First-principles data

With r2SCAN+rVV10, we obtain for N-doped Pca2₁ HfO2 with N substituting on 3.12% of the anion sublattice and compensating O vacancies on 1.56% of O sites ((001)-oriented layer strained -2% along both in-plane axes, Hf32O61N2 cell) an average QTAIM atomic charge of Hf of 2.71 e, an average QTAIM atomic charge of O of -1.36 e and an average QTAIM atomic charge of N of -1.73 e.

Calculations on Hf0.5Zr0.5O2 in the monoclinic P21/c phase, anion-codoped with N (3.12% of anion sites) and F (3.12% of anion sites) (zero stress, one Hf16Zr16O60N2F2 special quasirandom structure (SQS)) with r2SCAN+rVV10 yield an average QTAIM atomic charge of Hf of 2.72 e, an average QTAIM atomic charge of Zr of 2.67 e, an average QTAIM atomic charge of O of -1.35 e, an average QTAIM atomic charge of N of -1.71 e and an average QTAIM atomic charge of F of -0.81 e.

Calculations on Ti-doped monoclinic HfO2 (P21/c) with 6.25% of cation sites substituted (on a (111) polar-phase template at -2% epitaxial strain, in its own energetically favored orientation, one Hf30Ti2O64 quasirandom configuration) with r2SCAN+rVV10 (remark: the monoclinic phase is strongly distorted) yield an average QTAIM atomic charge of Hf of 2.73 e.